aluminium antimonide (F-43m, #216), Na incorporated on the Al sublattice (Na_Al)
functional: DFT-HSE06
nearest-neighbour Na–Sb distance, charge state 0: 2.96 Å
off-center displacement of Na (charge state 0): 1.06 Å
nearest-neighbour Na–Sb distance, charge state -1: 2.82 Å
off-center displacement of Na (charge state -1): 0.60 Å
nearest-neighbour Na–Sb distance, charge state -2: 2.79 Å
off-center displacement of Na (charge state -2): 0.19 Å